Computed values

According to DFT-r2SCAN, interstitial rhodium (Rhᵢ) diffusion in vanadium aluminium carbide (P6₃/mmc) has a magnetic moment of Rh (in the lowest state) of 0 μB, a relaxation volume (in the lowest state) of 17.7 Å³, a shortest Rh-Al distance (in the lowest state) of 2.19 Å and a shortest Rh-V distance (in the lowest state) of 2.73 Å.

At the DFT-r2SCAN level, interstitial rhodium in titanium (P6₃/mmc) shows a magnetic moment of Rh of 0 μB, a relaxation volume of 15.4 Å³ and a shortest Rh-Ti distance of 2.31 Å.